First-principles data

Compound  Case  Functional  Remark  Result
SiO₂(101) (α-cristobalite, 4.9 F/nm²)  etch step (*O)3SiF + H(g) → (*O)2SiHF + *O• (H• breaking the Si-O back bond, from the Si side), 1.63 nm² slab model  HSE06-D3(BJ)//r²SCAN+rVV10 with a CCSD(T) cluster correction  this method missed its lab check on barriers; a lower path may exist; semilocal DFT tends to lower or remove radicals' barriers; the saddle may be that of another motion  activation barrier relative to the adsorbed reactants 2.05 eV; Ea,overall (largest value of later-state energy minus earlier-state energy) 2.05 eV
excess In atom in non-crystalline HfO₂  in charge state +2, EF = (E_VBM + E_CBM)/2, averaged over the most favourable site per cell  DD-PBE0 on r²SCAN geometries  not checked against measurements; a learned potential made the glass; charge or spin leaves the guest in some cells; the glass settled further in some cells  dissolution energy with respect to a free In atom -1.10 eV
zircon-type ZrSiO₄  (V_O + V_Si) complex, charge -1, spin 1/2, about C1 symmetry, nucleus: Si with 4 O at 1.62 to 1.63 Å, 3.74 Å from the atom with the most spin  DD-PBE0 on HSE06 geometries  this charge is never the stable one  spin density integrated over the atom's Voronoi cell 0.009 electrons
Ga_Hf defect near the interface between amorphous HfO₂ and the amorphous InGa₃Zn₂O₈ beneath it  distance to interface 1 = 1.9 Å, in a-HfO₂, O coordination number 6  HSE06 hybrid DFT  one site in one model; involves a charge at which the stack's own anions bond to each other; not converged with the cell's size; this method missed its lab check  Et − Ev (+1/-1), a-InGa₃Zn₂O₈ 1.86 eV; depth of the (+1/-1) defect level below the conduction band edge of amorphous InGa₃Zn₂O₈ 1.00 eV; Et − Ev (+1/-1), a-HfO₂ 1.31 eV; depth of the (+1/-1) defect level below the conduction band edge of amorphous HfO₂ 4.24 eV
β-Ga₂O₃ (C2/m) with substitutional Se_Ga at a concentration of 1.6×10²¹ cm⁻³ (4.17% of Ga sites)  periodic supercell, dopant charge state q = 0, site next to 4 O, undoped r2SCAN cell parameters, site point group m, SOC not included  TASK on r²SCAN geometries  not checked against measurements; another form is close in energy, and other methods may prefer it  mean energy of the minority-spin Se p level in the conduction band (above the valence band edge) 5.68 eV; bottom of the minority-spin Se p level in the conduction band (above the valence band edge) 5.22 eV; top of the minority-spin Se p level in the conduction band (above the valence band edge) 6.27 eV; filling of the minority-spin Se p level in the conduction band 0.0 %; share on Se of the minority-spin Se p level in the conduction band 42 %
O dangling bond (backed by one Si) with added H near the interface of SiO2 on Si(110) (model 2)  z = 3.6 Å into amorphous SiO₂, with z = 0 at interface 2  r2SCAN meta-GGA  one site in one model; a lower structure may be missing; the same calculation in HSE06 missed its lab check  energy of the passivation reaction with respect to free H₂ molecules, for a Fermi level at the center of the Si bandgap (negative values exothermic) -2.09 eV
bare wurtzite ZnO(10-10)  ordered monolayer of the alcohol C18H38O (R-OH → RO* + H*, R = octadecyl, H* on a surface anion), 3.98 molecules per nm², 2 per cell  BEEF-vdW on rev-vdW-DF2 geometries  this kind of calculation missed its lab check; such changes were mostly too negative; protons moved, so the layer isn't quite the equation's product  work function shift ΔΦ on coating (vacuum-level step, excluding band bending) -0.84 eV
Si(111), each top Si atom capped by one H, after adsorption of 6.9 H nm⁻²  reaction 1/2 H2(g) → H(surface), A = 1.15 nm² per surface cell  r²SCAN+rVV10  this method missed its lab check on metals; a rebuilt layer, which a real surface needn't reach  coverage-averaged reaction energy, 5.2 nm⁻² → this coverage 0.20 eV
SiO₂ on polar-face GaN  O atom (bonded to 1 Si at 1.59 Å and 1 Ga at 1.78 Å with an angle of 123°; 2.8 Å from the defect's centre; 1.5 Å into the amorphous SiO2 from the interface at the N face (000-1) of GaN) at an N dangling bond (backed by three Ga) with S in place of the N (charge 0; 0.4 Å into the GaN from the interface at the N face (000-1) of GaN) in a stack  HSE06 ΔSCF  atoms' shifts narrowly missed their lab check; one small model of the interface  O 1s CLS vs. mean BE inside defect-free a-SiO₂ -1.48 eV
2 added H at a regular Ge-Ge bond near the GeO₂/Ge(001) interface  in the germanium, 1.1 Å away from interface 1  r2SCAN meta-GGA  one site in one model; not checked against measurements  energy of the passivation reaction with respect to free H₂ molecules, for a Fermi level at the center of the Ge bandgap (negative values exothermic) 0.44 eV
(111)-oriented bixbyite In₂O₃ with a bare surface  Cl atom (bonded to 2 In of the surface) of reacted SiHCl3 (split into Cl2HSi (on O) and Cl (on In)), θ = 0.56 nm⁻²  PBEsol ΔSCF on r²SCAN+rVV10 geometries  its lab check passed, but had no case like this; other products may be lower  Cl 2p3/2 core-level binding energy (CLBE, from the surface's pre-adsorption vacuum level, aligned to one measured peak) 203.40 eV
regular Si-Si bond with 2 added F atoms near the SiO₂/Si₀.₅Ge₀.₅(001) interface, Si₀.₅Ge₀.₅ strained to Si  at a depth of 1.6 Å in the Si₀.₅Ge₀.₅ from interface 1  TASK  one site in one model; one charge is only metastable; its depth differs with its charge; the same calculation in HSE06 missed its lab check  trap energy ET − EV for the +2/0 transition, with respect to the Si₀.₅Ge₀.₅ valence band -0.95 eV; trap energy ET − EV for the +1/0 transition, with respect to the Si₀.₅Ge₀.₅ valence band -1.15 eV
a 5-atom Mn cluster on bare TaC(100)  unreacted with the surface  r²SCAN+rVV10  this method missed its lab check  total energy difference, heaped or upright configuration minus flat-lying configuration -0.04 eV
reaction MoCp2Cl2* → Mo(cyclo[CCHCHCHCH])CpCl2* + H* on Mo(110) precovered with 1.7 (Cp) per nm²  lateral cell area: 1.75 nm²  r²SCAN+rVV10//rev-vdW-DF2  the same calculation in rev-vdW-DF2 missed its lab check on clean surfaces' barriers; the barrier may be too low, as DFT didn't follow the whole path  change in transition-state energy from the clean surface, with both energies relative to the gas 0.27 eV
gaseous RhO  name: rhodium monoxide  binary-encounter-Bethe (BEB) theory on G0W0 levels//ωB97X-D3(BJ)  not checked against measurements  σ_max (total electron-impact ionization) 8.58 Å²; E(σ_max) for electron-impact ionization 80 eV
MgZnO2 (Pmc21) with Ga on 12.5% of the Mg sites (2.6×10²¹ cm⁻³)  ordered alloy, periodic array of neutral dopants, at the undoped r2SCAN lattice, no spin-orbit coupling  HSE06 on r²SCAN geometries  this method missed its lab check  calculated Δ(EC − EV) of the pristine host with the same density n of jellium-compensated electrons -0.304 eV; absorption-edge upshift ΔE (undoped host + jellium, same electron concentration n) 1.417 eV; optical effective mass for the same electron doping modelled by a uniform neutralising background instead of dopants 0.547 m_0; Drude plasma frequency of the pristine host with the same electron concentration and a uniform compensating background 2.58 eV